DFT results

When Ta2WMo6 [C2/m] (uniaxial strain ε = +1% along [001]) is calculated with r²SCAN, the distance from molybdenum to the furthest atom in its first coordination sphere is 2.789 Å and the average lateral strain is -0.298 %.
We ran r²SCAN on Ti4Mo3 [Cm] (biaxial ε_∥ = -1%, (010) plane) and found that its distance from molybdenum to the furthest atom in its first coordination sphere is 3.317 Å and its strain component in the direction normal to (010) is 0.819 %.
We ran r²SCAN on MoCr2Ge [Ama2] and found that its distance from molybdenum to the furthest atom in its first coordination sphere is 2.890 Å.
We ran r²SCAN on Mo2S3 [P21/m] (+1.5% biaxial strain in the (001) plane) and found that its distance from molybdenum to the furthest atom in its first coordination sphere is 2.865 Å and its strain component in the direction normal to (001) is -1.155 %.
We ran r²SCAN on MoPtGa [Cmmm] (uniaxial strain ε = +1% along [100]) and found that its distance from molybdenum to the furthest atom in its first coordination sphere is 2.925 Å and its average lateral strain is -0.458 %.
We ran r²SCAN on ordered MoIn0.5Ga0.5O4 [Imm2] (at 7.5 GPa) and found that its distance from molybdenum to the furthest atom in its first coordination sphere is 2.032 Å and its volume change is -3.185 %.
We ran r²SCAN on ordered Hf0.5Zr0.5Mo2O8 [Pm] (biaxial ε_∥ = +1.6%, (001) plane) and found that its distance from molybdenum to the furthest atom in its first coordination sphere is 1.813 Å and its strain component in the direction normal to (001) is -1.045 %.
We ran r²SCAN on W2MoCo3 [Pmm2] (biaxial ε_∥ = +1.2%, (010) plane) and found that its distance from molybdenum to the furthest atom in its first coordination sphere is 2.957 Å and its strain component in the direction normal to (010) is -1.718 %.
When TiNbMo3Al3 [Pmm2] is calculated with r²SCAN, the distance from molybdenum to the furthest atom in its first coordination sphere is 3.382 Å.
When TiTaRe2Mo2 [Imm2] (at 20 GPa) is calculated with r²SCAN, the distance from molybdenum to the furthest atom in its first coordination sphere is 2.543 Å and the volume change is -6.460 %.
We ran r²SCAN on Ta2TiMoSi4 [Pmm2] (+1% uniaxial strain along [010]) and found that its distance from molybdenum to the furthest atom in its first coordination sphere is 2.593 Å and its average lateral strain is -0.465 %.
We ran r²SCAN on MoP2 [Cmc21] (at 12 GPa) and found that its distance from molybdenum to the furthest atom in its first coordination sphere is 2.455 Å and its volume change is -5.732 %.
We ran r²SCAN on W3MoO12 [Pmm2] (+0.5% biaxial strain in the (010) plane) and found that its distance from molybdenum to the furthest atom in its first coordination sphere is 1.896 Å and its strain component in the direction normal to (010) is -0.397 %.
When Mo4Cu3 [Fmmm] (+1.2% uniaxial strain along [001]) is calculated with r²SCAN, the distance from molybdenum to the furthest atom in its first coordination sphere is 3.046 Å and the average lateral strain is -0.386 %.
When γ-MoNi3 (biaxial ε_∥ = +2.4%, (001) plane) is calculated with r²SCAN, the distance from molybdenum to the furthest atom in its first coordination sphere is 2.610 Å and the strain component in the direction normal to (001) is -1.892 %.
When Ti2HfMoC4 [C2/m] (+0.75% biaxial strain in the (001) plane) is calculated with r²SCAN, the distance from molybdenum to the furthest atom in its first coordination sphere is 2.221 Å and the strain component in the direction normal to (001) is -0.371 %.